Computed values

Crystal	Space group	Case	Functional	Remark	Calculated band gap [eV]
Y3Mn3Ga2Al	#189	-	r²SCAN	-	0.0
Lu2(O2)3	P63/mmc	-	HSE06	-	4.5
KAu3Tl2As2	R-3m	-	HSE06	-	0.8
Li6PdBr8	#139	no spin	r²SCAN	-	0.8
LuFe6Ga6	#71	-	r²SCAN	-	0.0
Ba2TbO3I	P4/nmm	-	HSE06	4f levels left out	4.6
Rb2TlScI6	Fm-3m	-	HSEsol	-	3.3
Nd5Tl4	#193	-	PBE	4f levels left out	0.0